DFT results

zincblende MgS, temperature: 300 by Boltzmann equation in r2SCAN → Tr(κ_L)/3 at room temperature from DFT (r2SCAN) and the Boltzmann transport equation 43.22 W/m-K, lattice thermal conductivity along the least conductive direction at room temperature (r2SCAN) 43.2 W/m-K, ratio of largest to smallest principal lattice thermal conductivity at room temperature from the phonon Boltzmann equation at the r²SCAN level 1.00, average relative linewidth ⟨Γ/ω⟩ at room temperature from the r2SCAN phonon Boltzmann equation 0.63 %, fraction of the phonon thermal conductivity carried by interband tunneling at room temperature (r2SCAN BTE) 0.41 %
AgCu2Cd2V3O12 in I41/a, temperature: 300 by Boltzmann equation in r2SCAN (remark: without scattering by spins) → Tr(κ_L)/3 at room temperature from DFT (r2SCAN) and the Boltzmann transport equation 1.14 W/m-K, lowest directional κ_L at room temperature (r2SCAN, phonon BTE) 0.90 W/m-K, ratio of largest to smallest principal lattice thermal conductivity at room temperature from the phonon Boltzmann equation at the r²SCAN level 1.40